Calculated properties

Crystal, Space group, Method, Remark, Result
trigonal BaVBiO6, P312, DFT-r2SCAN, doubtful, hole mass (harmonic mean over directions) 2.227 m_e
cubic GaB3N4, P-43m, DFT-r2SCAN, -, hole mass (harmonic mean over directions) 0.641 m_e; shear modulus (Hill average) 246.1 GPa; Young's modulus (Hill average) 587.5 GPa; highest zone-centre vibration of the computed cell 1035 cm⁻¹; energy of mixing from BN and GaN in the F-43m structure 347.3 meV/atom; Poisson's ratio (Hill average) 0.194
monoclinic GaAlSTe2, Cc, AK13, -, hole mass (harmonic mean over directions) 0.739 m_e
CsRbNa2S2, P4mm, DFT-PBEsol, -, hole mass (harmonic mean over directions) 1.240 m_e; shear modulus (Hill average) 11.74 GPa; Young's modulus (Hill average) 30.20 GPa; elastic constant C11 43.66 GPa; elastic constant C12 8.23 GPa
orthorhombic BaSr3Bi2O, Immm, DFT-PBEsol, -, hole mass (harmonic mean over directions) 0.183 m_e; shear modulus (Hill average) 24.08 GPa; Young's modulus (Hill average) 60.08 GPa; highest zone-centre vibration of the computed cell 278.2 cm⁻¹; Poisson's ratio (Hill average) 0.248; longitudinal speed of sound in a polycrystal 3.425 km/s
NaMg2InSe2S2, Fmm2, DFT-r2SCAN, doubtful, hole mass (harmonic mean over directions) 0.781 m_e
rhombohedral Mg2Cd3S4Se, R3m, TASK, -, hole mass (harmonic mean over directions) 0.565 m_e
cubic FrCsKLaI6, F-43m, DFT-r2SCAN, doubtful, hole mass (harmonic mean over directions) 1.416 m_e
trigonal Lu2Tl2SSe3, P3m1, DFT (LDA), -, hole mass (harmonic mean over directions) 0.265 m_e
AgZn2AlSO3, Cm, r2SCAN+D4, -, hole mass (harmonic mean over directions) 2.436 m_e; highest zone-centre vibration of the computed cell 735.9 cm⁻¹; energy of mixing from AgZn2AlS4 and AgZn2AlO4 in the I-42m structure 32.05 meV/atom
Ga5As4Sb, I-4, DFT-r2SCAN, -, hole mass (harmonic mean over directions) 0.103 m_e
monoclinic Rb2SnF2Cl4, C2/m, DFT-PBEsol, doubtful, hole mass (harmonic mean over directions) 1.558 m_e